First-principles data

* ZrMgO3 (space group #161): LDA volume per atom 11.1 Å³ per atom
* GaAgZr (space group #38): r²SCAN volume per atom 18.3 Å³ per atom
* ScYGe2O7 (space group #5): GGA-PBEsol volume per atom 13.0 Å³ per atom
* MgHg3SeTe3 (space group R3m), +1.6% biaxial strain in the (0001) plane: GGA-PBEsol strain energy 3.687 meV per atom, avg. in-plane stress (+ = tension) 1.112 GPa
* CsLiCdS2 (space group I-4m2): GGA-PBEsol formation enthalpy -1.11 eV per atom
* Zr4C3P (space group #221): r²SCAN D_calc 6.185 g/cm^3, mean nearest-neighbor separation 2.438 Å, lattice parameter a 4.876 Å, average distance from C to its 6 nearest neighbors 2.438 Å, average distance from P to its 6 nearest neighbors 2.438 Å
* Zr2P2O (space group #12): MACE-MPA-0 (machine-learned potential) volume per atom 19.1 Å³ per atom
* rocksalt ZrN (space group #225), -3% uniaxial deformation along [111]: HSE06 near-Fermi-level density of states (DOS, window half-width ≈ 0.2 eV) 0.264 states/eV per atom, mean magnitude of the group velocity on the Fermi surface 12.21 10⁵ m/s
* AlScN2 (space group #115), (001) in-plane biaxial strain of +2%: r²SCAN calculated direct band gap 3.278 eV
* TiNH (space group #216): r²SCAN formation enthalpy -0.99 eV per atom
* AlB2-type VB2 (space group P6/mmm): HSE06 near-Fermi-level density of states (DOS, window half-width ≈ 0.4 eV) 0.293 states/eV per atom
* MnAlSi (space group I4/mmm): HSE06 (remark: without LO-TO splitting) top zone-centre optical mode 517 1/cm
* Mo2RuNi (space group P4/mmm): GGA-PBEsol volume per atom 13.5 Å³ per atom
* In2Ru (space group #123): GGA-PBEsol lowest zone-center optical phonon frequency (negative if imaginary) 94.11 1/cm, ρ_ab (phonon-limited, 300 K) 5.638 micro-ohm cm, e-ph resistivity at room temperature (I ∥ c) 10.57 micro-ohm cm, λ_ep 0.219, mean free path l_e of conduction electrons at room temperature 18.33 nm
* InSbO3 (space group R3m): GGA-PBEsol (remark: without LO-TO splitting) top zone-centre optical mode 665 1/cm
* wolframite-type MoNiO4, (010) in-plane biaxial strain of +2%, no out-of-plane cell relaxation: r2SCAN+rVV10 (remark: not the ground state) magnetization M 0.33 μ_B/atom